Calculated properties

Q: What does HSE give for interstitial Y in diamond cubic Si [Fd-3m] (charge +1, spin 1, about C3v symmetry, nucleus: Si with 4 Si at 2.33 to 2.50 Å and 1 Y at 2.87 Å, 2.87 Å from the atom with the most spin, mean of 3 alike) (remark: the ground state is unsure; the isotropic part lacks core polarization)?
A: The ²⁹Si principal hyperfine coupling constant (smallest in magnitude) is 1.39 MHz, the intermediate-magnitude principal value of the ²⁹Si hyperfine tensor is 2.85 MHz and the silicon-29 hyperfine interaction along the principal axis of strongest coupling is -12.8 MHz.